{"formula": "LaSnPd2", "sg": "P4/mmm", "xc": "DFT-PBE", "lowest ω_opt(Γ) (< 0 if imaginary) [cm⁻¹]": -31.61}
{"formula": "IrV₂NbO₈", "sg": "C2/m, no. 12", "xc": "PET-OMat-S (machine-learned potential)", "lowest ω_opt(Γ) (< 0 if imaginary) [cm⁻¹]": -196.8}
{"formula": "GaBCO", "case": "2D sheet, constrained to the AlBCO lattice", "xc": "DFT (LDA)", "lowest ω_opt(Γ) (< 0 if imaginary) [cm⁻¹]": 123.0}
{"formula": "MnCuPd₂", "sg": "Pmmm, no. 47", "xc": "PET-OMat-S (machine-learned potential)", "remark": "not the ground state", "lowest ω_opt(Γ) (< 0 if imaginary) [cm⁻¹]": 113.5}
{"formula": "C15 HfNi2", "sg": "Fd-3m", "xc": "DFT-PBEsol", "lowest ω_opt(Γ) (< 0 if imaginary) [cm⁻¹]": 88.07}
{"formula": "ZrS₂", "case": "2D sheet, biaxial in-plane strain ε = +1.5%", "xc": "DFT (LDA)", "lowest ω_opt(Γ) (< 0 if imaginary) [cm⁻¹]": 158.5}
{"formula": "SnSiGe₂O₈", "sg": "P2/m, no. 10", "xc": "DFT-PBE", "lowest ω_opt(Γ) (< 0 if imaginary) [cm⁻¹]": 140.6}
{"formula": "Cu6B2C3O3", "sg": "Pmm2", "xc": "MACE-MPA-0 (machine-learned potential)", "lowest ω_opt(Γ) (< 0 if imaginary) [cm⁻¹]": -168.7}
{"formula": "Li2SrTaNbSe7", "sg": "Cmmm", "xc": "MACE-MPA-0 (machine-learned potential)", "lowest ω_opt(Γ) (< 0 if imaginary) [cm⁻¹]": -87.59}
{"formula": "cubic Laves phase SrPd₂", "sg": "Fd3̄m, no. 227", "xc": "DFT (r2SCAN)", "lowest ω_opt(Γ) (< 0 if imaginary) [cm⁻¹]": 80.44}
{"formula": "Pb6Se5Te", "sg": "P3m1", "xc": "DFT (r2SCAN)", "lowest ω_opt(Γ) (< 0 if imaginary) [cm⁻¹]": 19.43}
{"formula": "LuCuNBr", "sg": "P3m1", "case": "on the lattice of LuCuNI", "xc": "PET-OMat-S (machine-learned potential)", "lowest ω_opt(Γ) (< 0 if imaginary) [cm⁻¹]": -61.02}
{"formula": "CaMgS2", "sg": "P4/mmm", "xc": "PET-MAD-S 1.6 (machine-learned potential)", "lowest ω_opt(Γ) (< 0 if imaginary) [cm⁻¹]": 115.7}
{"formula": "Sn3STe2", "sg": "P-3m1", "case": "+2% uniaxial strain along [0001]", "xc": "SevenNet-0 (machine-learned potential)", "lowest ω_opt(Γ) (< 0 if imaginary) [cm⁻¹]": -64.15}
{"formula": "Mn₂CoAgSb₂", "sg": "R3m, no. 160", "xc": "MACE-MPA-0 (machine-learned potential)", "lowest ω_opt(Γ) (< 0 if imaginary) [cm⁻¹]": 64.17}
{"formula": "CsNbF₆", "sg": "R3̄, no. 148", "case": "ε = -1.5% along [0001], all other strain components zero", "xc": "DFT-PBEsol", "lowest ω_opt(Γ) (< 0 if imaginary) [cm⁻¹]": 44.56, "mean electronic dielectric constant ε_∞": 2.253, "orientationally averaged refractive index in the long-wavelength limit": 1.501, "birefringence (n_e − n_o)": 0.027}